DFT results

Within r²SCAN, the Ni-Cu compound Ni4Cu3 (space group I4/mmm) is found to have a density of 9.26 g/cm³, an energy above competing phases of 36 meV/atom, a cohesive energy of 4.29 eV/atom and a states at Fermi level of 0.68 per eV per atom.

chalcopyrite In0.5Ga0.5Sb was studied in r²SCAN+rVV10, where its density equals 5.66 g/cm³, its energy above competing phases equals 5 meV/atom and its cohesive energy equals 3.02 eV/atom.

Within r²SCAN+rVV10, the niobium germanide Nb3Ge2 (space group P4/mbm) is found to have a bulk modulus of 191 GPa.

Within r²SCAN+rVV10, the Ba-Ca-Zn compound Ba2Ca2Zn (space group I4/mmm) is found to have a net moment of 0.08 μB/atom.

stannite Cu2ZnGeS4 was studied in r²SCAN, where its energy of formation equals -0.56 eV/atom.

Within r²SCAN, the silver magnesium aluminum telluride AgMg2AlTe4 (space group I-42m) is found to have an electronic permittivity by r2SCAN of 6.06.

Within r²SCAN, the Cu-Zn compound CuZn3 (space group P3m1) is found to have a net moment of 0.00 μB/atom.

the scandium nickel silicide Sc3Ni2Si3 (space group Cmcm) was studied in r²SCAN+rVV10, where its density equals 4.51 g/cm³, its energy above competing phases equals -3 meV/atom, its cohesive energy equals 5.52 eV/atom and its states at Fermi level equals 0.31 per eV per atom.